Crystal & Symmetry & System & Functional & Remark & Result \\
\hline
intermetallic V2WCr3(100) surface & #65 & 4.1 Å thin film & HSEsol & - & calculated electronic band gap 0.0 eV \\
Ba2ScIrO6 & Fm-3m & S substituting for O, 1 in 18 & MACE-MPA-0 (machine-learned potential) & - & substitutional energy 3.2 eV \\
WCo & R-3m & (11-20) surface, 8.0 Å film & DFT (LDA) & - & electron work function 4.5 eV \\
Ir6Zn5Ge & Cmmm & (010) surface, 19.1 Å film & DFT-HSE06 & doubtful: it includes the strain energy of another functional's geometry & γ_surf 2.0 J/m^2 \\
intermetallic NbPd6Zn & #123 & - & SOGGA & - & mean density of states in a window of roughly ±0.4 eV centred on EF 0.501 states/eV per atom \\
TaNbMoAl9 & Fmm2 & - & DFT-HSE06 & - & mean density of states in a window of roughly ±0.4 eV centred on EF 0.252 states/eV per atom \\
LiB6C & #38 & Va_{B}⁰ (site 2 of 5), 64 atoms per supercell & DD-RSH-CAM & - & calculated largest energy gap near the Fermi level 1.064 eV; calculated energy of the lowest unoccupied state relative to the highest occupied state 1.064 eV; net magnetic moment of the simulation cell (spin only) 1 μB; largest atomic spin magnetic moment 0.424 μB \\
Ag3NO3Se & R3c & Sn substituting for Se, 1 in 4 & WC & - & net magnetic moment of the simulation cell (spin only) 1.907 μB; largest atomic spin magnetic moment 0.222 μB \\
Bi2STeI2 & Pm & - & rVV10 & - & lowest Γ-point phonon frequency excluding acoustic modes (imaginary reported as negative) 37.68 cm⁻¹ \\
AgRaPoF(100) surface & #129 & 4.7 Å thin film & DFT-r2SCAN & - & E_vac − E_VBM 3.7 eV \\
Cd3HgTe4 & I-42m & Sb substituting for Te, 1 in 16 & r²SCAN+rVV10 & doubtful: it includes the strain energy of another functional's geometry & substitutional energy 1.5 eV \\
NbWSi3C5 & P3m1 & neutral C-on-Si antisite (site 2 of 3), 40-atom cell, from the pure elements & MACE-MPA-0 (machine-learned potential) & - & ΔEf 4.2 eV \\